Calculated properties

CaBiFe2O6 [R3] by r2SCAN+U -> net magnetic moment μ 0.10 μB per atom